Compound	Case	Method	Remark	Quadrupole coupling C_Q of ¹⁷O [MHz]
amorphous InGaZnO₄ with a low mass density of 5.53 g cm⁻³	O atom (bonded to 1 Ga and 2 Zn; 3.55 Å from the defect) at interstitial H (charge +1; as a hydroxyl; nearest metals Ga at 2.3 Å, Zn at 2.6 Å, Zn at 2.9 Å, Zn at 3.6 Å and Zn at 3.6 Å)	LAK on r²SCAN geometries	such values missed their lab check; a learned potential made the glass; includes a lasting rearrangement of the glass	4.92